| formula | system | functional | remark | result |
|---|---|---|---|---|
| fluorinated m-HfO$_2$(001) with 7.6 bridging F/nm² | F atom (in F3Si; bonded to Si, and to Hf of the surface) of reacted SiF4 (split into F3Si (on Hf and O) and F (on Hf)), surface coverage 0.95 nm⁻² | HSE06 ΔSCF on r2SCAN+rVV10 geometries | not checked against measurements; one of several forms of this termination; the surface is metastable, as it has a lower form; other products may be lower | ΔBE(F 1s) vs. F bonded to Si in SiF$_4$(g) -0.81 eV |
| an extra Sb atom in amorphous ZrB2 | relaxed from the largest voids, mean over sites | PBEsol on r2SCAN geometries | not checked against measurements; a learned potential made the glass | formation energy in the Sb-rich limit (bulk Sb reference) 1.85 eV |